formula & space group & theory & remark & enthalpy of mixing ΔH$_{mix}$ from the C2/m end members Ba$_4$Au$_3$ and Ba$_4$Cu$_3$ [meV atom⁻¹] \\
\hline
monoclinic Ba$_4$Cu$_2$Au & C2/m & GGA-PBEsol & doubtful: the cell and its end members may not have kept one structure & 8.124 \\